DFT results

[r2SCAN+rVV10] polar o-phase (Pca21) HfO2 (001) film with 4 layers of metal ions and vacuum on both sides, polar c axis, 1×2 supercell, 1 O²⁻ added to the positive surface and as many removed from the negative surface per 52 Å² cell, surfaces labeled by the as-cut polarization (remark: not checked against measurements; the film left that phase as it relaxed, and what it became depends on the search): average cation Bader charge in cation layer 1 (counted from the positive polar surface) = 2.57 e, average cation Bader charge in cation layer 2 (counted from the positive polar surface) = 2.64 e, average cation Bader charge in cation layer 3 (counted from the positive polar surface) = 2.65 e, average cation Bader charge in cation layer 4 (counted from the positive polar surface) = 2.57 e
[r2SCAN+rVV10] free-standing ZrO2 slab (parent phase: monoclinic P21/c, orientation: (110), cation layers: 8), H2O uptake: 4 per 39 Å² per face (remark: not checked against measurements): avg. cation Bader charge, cation layer no. 1 from surface, avg. of both faces = 2.69 e, avg. cation Bader charge, cation layer no. 2 from surface, avg. of both faces = 2.68 e, avg. cation Bader charge, cation layer no. 3 from surface, avg. of both faces = 2.68 e, avg. cation Bader charge, cation layer no. 4 from surface, avg. of both faces = 2.68 e
[r2SCAN+rVV10] free-standing Hf0.5Zr0.5O2 slab (parent phase: monoclinic P21/c, orientation: (011), cation layers: 7), interleaved Hf and Zr atomic planes, adsorbate-free (remark: not checked against measurements): mean Bader charge of the cations in cation layer 1 from the higher-vacuum-level face = 2.57 e, mean Bader charge of the cations in cation layer 2 from the higher-vacuum-level face = 2.65 e, mean Bader charge of the cations in cation layer 3 from the higher-vacuum-level face = 2.66 e, mean Bader charge of the cations in cation layer 4 from the higher-vacuum-level face = 2.66 e, mean Bader charge of the cations in cation layer 5 from the higher-vacuum-level face = 2.66 e, mean Bader charge of the cations in cation layer 6 from the higher-vacuum-level face = 2.65 e